First-principles data

With PBEsol ΔSCF on r2SCAN+rVV10 geometries, we obtain for an O atom (bonded to H and S, and to Ti of the surface) of intact adsorbed MeSO3H on pristine TiN(100) (adsorbate coverage of 0.86 per nm²) (remark: not checked against measurements; at best metastable, as a reacted form is lower) a core-level O 1s binding-energy shift (relative to O bonded to H and S in gaseous MeSO3H, after adding the adsorbate-free surface's work function) of -2.47 eV.
Calculations on N in place of O at the 180° domain wall on (100) in tetragonal PbTiO3 (with a and b clamped to SrTiO3, charge -1, defect at (0, 0.5, 0.5) of the non-polar parent's cell, one defect per 65 Å² of wall, wall moving held flat) with LDA on r2SCAN+rVV10 geometries (remark: not checked against measurements; may not be converged with the cell's length) yield a domain-wall propagation barrier in the absence of the defect, at equal wall area of 0.360 eV.
With ωB97X-D3(BJ), we obtain for the pre-reaction adduct for gas-phase formation of Hf(OSiH2OSiH2OH)Cl3 and HCl from HfCl4 and HOSiH2OSiH2OH (singlet; second reactant: a molecular model of a pair of neighbouring silanols; surface modeled: silica) a ΔS with respect to the free reactants at 298 K and 1 bar of -203.6 J/(mol K), a Hf–O distance for the extra bond between the two reactants of 2.32 Å, a Mayer bond order of the additional Hf–O bond between the two reactants of 0.34 and a total Hirshfeld charge of the reactant 1 fragment of -0.31 e.
Calculations on O-site N in amorphous In-Zn mixed oxide ([In]:[Zn] = 1:2) (at an O site with original Zn–O bonds of 2.02 and 2.04 Å and In–O bonds of 2.09 and 2.16 Å, EF at the CBM, referenced to ½N2 and ½O2) with HSE06 (remark: a learned potential made the glass; not checked against measurements, and a related check on crystals missed; one site in one model) yield an energy required to form the defect in charge state +1 of 5.20 eV and an energy required to form the defect in charge state -1 of 4.35 eV.
With HSE06 ΔSCF on r2SCAN+rVV10 geometries, we obtain for a surface O atom (bonded to H and Si, and to Hf of the adsorbate; donating an H bond to N; level with the adsorbate-free surface's top heavy atom) beside the adsorbed product of the step O-Hf(C5H5)(NMe2)2* + O3 → O-Hf(NMe2)2(C5H5O3)* (earlier: HfCp(NMe2)3 binds at O-H and loses NMe2 as HNMe2) on (101) surface of α-cristobalite SiO2 with a single-silanol density of 4.9 nm⁻² (adsorbate coverage of 0.61 per nm²) (remark: its lab check passed, but had no case like this; the product may have lower forms) a binding energy Eb of the oxygen 1s level with respect to the vacuum level of the surface without adsorbates (calibrated to one measured line) of 538.64 eV and an O 1s binding energy shift relative to the substrate peak of 0.69 eV.
Calculations on a β-phase Si3N4(0001) surface carrying 6.0 fluorine atoms and 6.0 NH groups per nm² on which 2.7 nitrogen atoms per nm² have then been exchanged for 3 F apiece (1.50 nm² supercell) with r2SCAN+rVV10 (remark: a rebuilt layer, which a real surface needn't reach; this coverage is unstable against its neighbours, or a lower structure was missed) yield an initial mean Bader charge on lifted surface Si with 2 bonds to added F of 3.27 e, a final mean Bader charge on lifted surface Si with 2 bonds to added F of 3.35 e, an average pre-modification Si–N bond distance over the unbroken backbonds of lifted surface Si coordinated to 2 added F of 1.715 Å and a mean intact Si–N back-bond length after modification for a raised surface Si atom bound to 2 added F of 1.703 Å.
With r2SCAN-D4//ωB97X-D3(BJ), we obtain for the dipolar dissociation (DD) channel e⁻ + AuI2 → I⁻ + [AuI]⁺ + e⁻ (gas phase) (remark: not checked against measurements) a thermodynamic threshold (T = 0 K) of 8.36 eV.
Calculations on an unsupported 6-cation-layer (010) slab cleaved from ferroelectric o-Hf0.5Zr0.5O2 (Pca21) (P ∥ c, alternating Hf/Zr planes, 3 H2O(ads)/27 Å² on each face) with r2SCAN on r2SCAN+rVV10 geometries (remark: not checked against measurements; some molecules are loosely bound and turn easily; sensitive to the arrangement of H) yield an absolute difference in E_vac between the top and bottom surfaces of 0.01 eV.
With B2GP-PLYP-D3(BJ)//ωB97X-D3(BJ), we obtain for the gas-phase dissociative ionization e⁻ + SiEtF2 → SiF2⁺ + C2H5 + 2 e⁻ (remark: not checked against measurements) a thermodynamic threshold (T = 0 K) of 12.27 eV.
Calculations on a Cl_{P} center in InP (q = +2, defect density 1×10²⁰ cm⁻³, without phonon-carrier scattering) with PBEsol (partly with r2SCAN force constants) + T-matrix and Boltzmann transport (remark: the same calculation in r2SCAN missed its lab check on dopants that give free carriers; the defect's scattering is probably a little low) yield a lattice thermal conductivity κL at room temperature for a boundary mean free path of 20 nm of 3.40 W/mK, a lattice thermal conductivity κL at room temperature for a boundary mean free path of 100 nm of 6.52 W/mK and a lattice thermal conductivity κL at room temperature for a boundary mean free path of 1000 nm of 11.1 W/mK.
Calculations on Mo(C6H6)2 adsorbed on AlN(0001) fully covered by NH2 and NH3 in a 3:1 ratio, one per top Al site (surface cell area 1.00 nm²) with transition-state theory on HSE06-D3(BJ)//r2SCAN+rVV10 (remark: not checked against measurements; a structure isn't fully relaxed; the polar slab has an unscreened field) yield an Arrhenius E_des for intact molecular desorption at 250 °C of 0.49 eV, a log10[k_des,mol (s⁻¹)] at 150 °C of 10.3, a log10[k_des,mol (s⁻¹)] at 250 °C of 11.4, a log10[k_des,mol (s⁻¹)] at 350 °C of 12.2 and a log10[k_des,mol (s⁻¹)] at 450 °C of 12.7.
Calculations on the isolated neutral S–Zr diatomic system (lowest-energy state found, zero impact parameter, as a function of c.m. collision energy) with scalar-relativistic Hartree-Fock (remark: not checked against measurements) yield a r_min at 1 eV of 1.768 Å, a r_min at 3 eV of 1.699 Å, a r_min at 10 eV of 1.548 Å, a r_min at 30 eV of 1.329 Å, a r_min at 100 eV of 1.044 Å and a r_min at 300 eV of 0.787 Å.